hydrogen at an interstitial site near the junction of orthorhombic-phase Hf₀.₅Zr₀.₅O₂(100) and amorphous SiO₂, 1.8 Å into the amorphous SiO2 from interface 1, bonded to 1 O at charge +1, bonded to 1 Si at charge -1 | HISS (remark: one site in one model; a metastable level in HSE06; the H stays a proton, with its electrons on the stack's own atoms; its depth differs with its charge; the same calculation in HSE06 missed its lab check) | trap level Et(+1/0) referenced to EV of orthorhombic Hf₀.₅Zr₀.₅O₂: 6.29 eV | trap level Et(0/-1) referenced to EV of orthorhombic Hf₀.₅Zr₀.₅O₂: 3.31 eV
interstitial O near the interface of orthorhombic Hf0.5Zr0.5O2(100) on amorphous Al2O3, 4.1 Å into the amorphous Al2O3 from interface 1, bonded to 3 Al at charge 0, bonded to 3 Al at charge -2 | TASK (remark: one site in one model; the defect moves or rebonds away from this site; the same calculation in HSE06 missed its lab check) | trap level Et(0/-2) referenced to EV of orthorhombic Hf₀.₅Zr₀.₅O₂: 1.47 eV